Calculated properties

| crystal | symmetry | case | method | remark | result |
|---|---|---|---|---|---|
| Ba2ZrSnO6 | Fm-3m | at 6 GPa | r2SCAN | - | lowest zone-centre optic mode frequency (negative when imaginary) 69.12 1/cm; κ_l,avg (300 K) 9.876 W/m-K; average lattice thermal conductivity of the isotopically pure crystal at 300 K 10.03 W/m-K |
| SrCa3N4H2 | P1 | - | r2SCAN+SOC | doubtful: it includes the strain energy of another functional's geometry | formation energy from the elements -0.69 eV atom⁻¹ |
| MgSc2SiO6 | R3 | - | r2SCAN | doubtful | hole eff. mass (directional harmonic avg.) 2.062 m_e |
| 2H-tungsten diselenide | - | [11-20]–[0001] shear strain: +4.5% | PET-OMAD-S+D3(BJ) (machine-learned potential) | - | lowest zone-centre optic mode frequency (negative when imaginary) 23.59 1/cm |